(010)-oriented Ag<sub>2</sub>GeSTe<sub>2</sub> surface (Cmc2<sub>1</sub>), 7.3 Å slab by DFT-HSE06 -> surface energy 0.12 J/m2
(100)-oriented NbZnGa surface (P4/nmm), 7.3 Å slab by DFT-PBEsol -> calculated bandgap 0.00 eV